Simulation summary

compound  space group  system  functional  remark  result
ZnPdSc  Cmcm, orthorhombic  V$_{Pd}^{0}$, Pd-rich growth conditions  r2SCAN meta-GGA  -  formation energy before geometry optimization 2.49 eV; variation of the total magnetic moment 0.0 Bohr magnetons
AlMnNi$_2$  Fm$\bar{3}$m, cubic  V$_{Mn}^{0}$, Mn-rich growth conditions  r2SCAN meta-GGA  ends as Ni on Mn's site beside a vacancy of Ni  formation energy before geometry optimization 1.99 eV; variation of the total magnetic moment -3.8 Bohr magnetons
Ir$_2$Sm$_3$Si$_2$  Cmcm, orthorhombic  V$_{Si}^{0}$, Si-rich growth conditions  r2SCAN meta-GGA  -  formation energy before geometry optimization 3.31 eV; change in net magnetisation with 4f moments omitted 0.0 Bohr magnetons
RhMo$_3$B$_3$  Cmcm, orthorhombic  V$_{B}^{0}$, Wyckoff site 8f, x = 0, y = 0.41, z = 0.61, B-rich chemical potential  r2SCAN meta-GGA  -  formation energy before geometry optimization 1.70 eV; variation of the total magnetic moment 0.0 Bohr magnetons
CrB-type VB  Cmcm, orthorhombic  v$_{V}^{0}$, V-rich growth conditions  r2SCAN meta-GGA  -  formation energy before geometry optimization 5.00 eV; variation of the total magnetic moment 0.0 Bohr magnetons
Ni$_5$SrP$_3$  Cmcm, orthorhombic  V$_{P}^{0}$, Wyckoff site 8f, x = 0, y = 0.38, z = 0.54, P-rich chemical potential  r2SCAN meta-GGA  -  formation energy before geometry optimization 3.22 eV; variation of the total magnetic moment 0.0 Bohr magnetons
BaZn3(BO3)2F2  P-3  neutral Ba vacancy, Ba-rich  r2SCAN meta-GGA  -  formation energy before geometry optimization 12.62 eV; variation of the total magnetic moment 2 Bohr magnetons
Al$_3$Zr$_3$N  Fd$\bar{3}$m, cubic  V$_{Al}^{0}$, Al-rich growth conditions, 16c site at fractional coordinates (0, 0, 0)  r2SCAN meta-GGA  -  formation energy before geometry optimization 2.31 eV; variation of the total magnetic moment 0.0 Bohr magnetons